Simulation summary

formula, space group, system, theory, remark, result
CaYZn2Ga4, Amm2, -, PET-MAD-S 1.6 (machine-learned potential), -, atomic volume 18.9 Å^3/atom
Sc5Ga3N8, Cmmm, -, vdW-DF-cx, doubtful: it includes the strain energy of another functional's geometry, ΔE relative to the P2/m configuration 10.33 meV/atom
Mn5Co, Amm2, -, r2SCAN, -, E_form 0.44 eV/atom
Ag8Li, P-3m1, -, HSE06, -, mean density of states in a window of roughly ±0.2 eV centred on EF 0.236 states/eV per atom
GdNi2P2, I4/mmm, "+1.6% [100] uniaxial strain, lateral dimensions fixed", PBEsol, -, "mean density of states in a window of roughly ±0.2 eV centred on EF 0.347 states/eV per atom; electron spin polarization in an energy window around EF -2.93 %; largest local magnetic moment (spin contribution) 6.751 μ_B; strain energy 2.973 meV/atom; σ (uniaxial, tension positive) 4.383 GPa"
Lu5Mn2C7, Cmmm, -, PBE, -, magnetic moment 0.00 μB per atom
Co2NiGa, P4/mmm, -, MS-B86bl, -, mean density of states in a window of roughly ±0.2 eV centred on EF 0.614 states/eV per atom; mean magnitude of the group velocity on the Fermi surface 2.325 10⁵ m/s; electron spin polarization in an energy window around EF -62.32 %; largest local magnetic moment (spin contribution) 1.628 μ_B
Mn3Co2, C2/c, -, HSEsol, -, mean density of states in a window of roughly ±0.2 eV centred on EF 0.854 states/eV per atom
Ga4N2PSb, Cm, -, rev-vdW-DF2, -, mean density of states in a window of roughly ±0.2 eV centred on EF 0.222 states/eV per atom
Pb2MgCdSn2Se6, C2, -0.5% (010) biaxial strain, PBEsol, -, atomic volume 25.3 Å^3/atom
Sr2Zn2GeSn, P-6m2, -, r2SCAN, -, atomic volume 26.4 Å^3/atom
NbNi2, Immm, -, SOGGA, -, transverse sound velocity vt of the polycrystalline aggregate 2.774 km s⁻¹; Debye characteristic temperature from elastic data 400.4 K
TaW3C2N2, Cm, uniaxial strain ∥ [001]: +1.6%, LDA, -, mean density of states in a window of roughly ±0.2 eV centred on EF 0.231 states/eV per atom
Ba4IrO6, R-3c, -, HSE06, -, largest local magnetic moment (spin contribution) 0.690 μ_B
PdCo3Ni3, R3m, -, PBEsol, -, mean density of states in a window of roughly ±0.2 eV centred on EF 1.139 states/eV per atom; electron spin polarization in an energy window around EF -70.45 %; largest local magnetic moment (spin contribution) 1.798 μ_B
CaTiN2O8, P-3, -, mBJ, -, calculated lowest direct bandgap 3.217 eV